Simulation summary

With r²SCAN, we obtain for iridium diffusion via vacancies in cubic AlOs [Pm-3m] (replacing aluminum, with an aluminum-site vacancy as its partner) (remark: in the lowest pair an atom of Os has filled the Al vacancy and left its own site empty) a Bader charge of Ir (in the lowest state) of -0.50 e, a magnetic moment of Ir (in the lowest state) of 0 μB, a relaxation volume (in the lowest state) of -0.5 Å³, a shortest Ir-Os distance (in the lowest state) of 2.57 Å and a shortest Ir-Al distance (in the lowest state) of 2.81 Å. Calculations on one excess Ir atom in cubic zirconium nitride [Fm-3m] (on a N site, having kicked out the N atom) with r²SCAN yield a Bader charge of Ir of -1.52 e, a magnetic moment of Ir of 0 μB, a relaxation volume of 27.3 Å³, a shortest Ir-N distance of 1.98 Å and a shortest Ir-Zr distance of 2.42 Å. Calculations on a surface Ir atom (bonded to H, O and 9 Ir; 1.2 Å below the adsorbate-free surface's top heavy atom; one of 2 alike) beside reacted SiH3(NMe2) (split into C2H7NSi (on Ir and O), H (on Ir) and OH (with O from the slab, with no bond to the surface)) on Ir(111), with a quarter layer of O in fcc hollows (2×2) (coverage 0.98 per nm²) with r2SCAN on r2SCAN+rVV10 geometries (remark: other products may be lower) yield a Bader charge of Ir (ground state) of 0.23 e and a Bader charge of Ir (with the core hole, counting its charge) of 0.07 e. Calculations on iridium on a rhenium site at an I2-type (0001) stacking fault in hexagonal rhenium [P6_3/mmc] with r²SCAN yield a Bader charge of Ir (on the site nearest the fault plane) of -0.79 e, a distance from Ir to its nearest atom (on the site nearest the fault plane) of 2.732 Å, a Bader charge of Ir (far from the fault) of -0.79 e, a distance from Ir to its nearest atom (far from the fault) of 2.719 Å and a relaxation volume (far from the fault) of -0.9 Å³. Calculations on an additional iridium atom in the amorphous Ga2O3 matrix (charge 0 e, most stable site in each amorphous cell, cell-averaged) with r²SCAN (remark: a learned potential made the glass; charge or spin leaves the guest in some cells) yield a Bader charge of Ir of 0.55 e and a net spin moment of 1 μB.